First-principles data

We ran r²SCAN+rVV10 on PuBr3-type neodymium bromide (T = 600 K) and found that its median mean free path of heat-carrying phonons is 6.0 nm, its median heat-carrier speed is 1.6 km/s and its thermal-conductivity-weighted median phonon lifetime is 3.7 ps.

We ran r2SCAN on Ba₃ZnTa₂O₉ (barium zinc tantalate) [#164] (T = 300 K) and found that its a-axis κ_ph within one 100 nm crystallite is 4.0 W/mK, its intragrain lattice thermal conductivity along b for a grain size of 100 nm is 4.0 W/mK and its phonon thermal conductivity in the c direction inside one 100 nm grain is 3.2 W/mK.

We ran r²SCAN with spin–orbit coupling on holes in RhPO4 [Imma] (remark: The undoped crystal's own electrons and holes change the coefficient by 10 μV/K or more up to 10¹⁸ per cm³ at 900 K, and the second set's often at heavier doping and lower temperature too. Those values hang on the gap, and on giving electrons and holes the same relaxation time. r2SCAN usually makes a gap too narrow. HSE06 gives these bands a gap of 3.14 eV) and found that its Seebeck coefficient (1e+18 cm⁻³ doping, 900 K) is 725 μV K⁻¹, its Seebeck coefficient (1e+19 cm⁻³ doping, 900 K) is 589 μV K⁻¹, its Seebeck coefficient (1e+20 cm⁻³ doping, 900 K) is 392 μV K⁻¹ and its Seebeck coefficient (1e+21 cm⁻³ doping, 900 K) is 197 μV K⁻¹.

We ran r²SCAN+rVV10 on Dy2CdS4 [Fd-3m] and found that its maximum phonon frequency is 344 cm^-1, its average phonon frequency ⟨ω⟩ is 180 cm^-1, its Debye temperature from the first moment of the phonon density of states is 346 K, its width of the widest forbidden frequency range between phonon bands is 15 cm^-1, its zero-point vibrational energy is 33.5 meV atom⁻¹ and its specific heat at constant volume at 298 K is 0.286 J/(g K).

We ran r²SCAN with spin–orbit coupling on Hg2CdS3 [Cc] (remark: The undoped crystal's own electrons and holes change the coefficient by 10 μV/K or more up to 10¹⁹ per cm³ at 600 K and up to 10¹⁹ at 900 K, and the second set's often at heavier doping and lower temperature too. Those values, of which some even have their sign reversed, hang on the gap, and on giving electrons and holes the same relaxation time. r2SCAN usually makes a gap too narrow. HSE06 gives these bands a gap of 0.94 eV) and found that its undoped thermopower S at room temperature with relaxation time inversely proportional to the DOS is -499 μV K⁻¹, its undoped thermopower S at 600 K with relaxation time inversely proportional to the DOS is -221 μV K⁻¹ and its undoped thermopower S at 900 K with relaxation time inversely proportional to the DOS is -140 μV K⁻¹.

We ran r2SCAN on strontium magnesium molybdate double perovskite [#14] and found that its vibrational contribution to the free energy at 50 K is 62 meV atom⁻¹, its vibrational contribution to the free energy at 100 K is 60 meV atom⁻¹, its vibrational contribution to the free energy at 200 K is 49 meV atom⁻¹, its vibrational contribution to the free energy at 298 K is 31 meV atom⁻¹, its vibrational contribution to the free energy at 600 K is -62 meV atom⁻¹ and its vibrational contribution to the free energy at 1000 K is -242 meV atom⁻¹.

We ran r2SCAN on Ca₃Ga₄O₉ [#35] and found that its dν/dP of the highest-wavenumber mode is 6.6 cm-1/GPa, its −∂ln ν/∂ln V for the topmost phonon mode is 0.87, its lowest mode Grüneisen constant from 50 cm-1 upwards is -0.8 and its bulk modulus B is 103 GPa.

We ran r2SCAN on CuF₄Na₂ [#14] and found that its ΔE_f is -2.51 eV/atom.

When CrGaO₈Pt₂ [#65] (T = 300 K) is calculated with r2SCAN (remark: metallic, and in good metals electrons carry most of the heat; the lattice part leaves out scattering by electrons, so may be too high), the a-axis lattice thermal conductivity is 27 W/mK, the b-axis lattice thermal conductivity is 21 W/mK and the phonon thermal conductivity parallel to c is 52 W/mK.

We ran r²SCAN and r²SCAN+rVV10 on Ba₂ClN [#166] and found that its optical permittivity ε_opt is 4.73, its lattice contribution to the static dielectric constant is 30.2, its real part of the refractive index is 2.18, its Δn is 0.160, its electronic zero-frequency reflectivity R(0) is 0.137 and its electronic polarizability α_e is 14.4 Å³ per formula unit.

When mobile electrons in HBO₂ (metaboric acid) [#14] is calculated with r²SCAN with spin–orbit coupling, the Seebeck coefficient (1e+18 cm⁻³ doping, 900 K) is -576 μV K⁻¹, the Seebeck coefficient (1e+19 cm⁻³ doping, 900 K) is -379 μV K⁻¹, the Seebeck coefficient (1e+20 cm⁻³ doping, 900 K) is -196 μV K⁻¹ and the Seebeck coefficient (1e+21 cm⁻³ doping, 900 K) is -87 μV K⁻¹.

We ran r²SCAN and HSE06 on Ca₂LuO₆Ru [#14] and found that its highest LO frequency of the IR-active modes is 745 cm^-1.